DFT results

PET-OMAD-S (machine-learned potential) predicts that AgAlSiTe2Se2 (C2) (C2 order with 33% unlike pairs) has a configurational energy relative to the ordered C2 structure containing 100% unlike pairs of 30.59 meV atom⁻¹.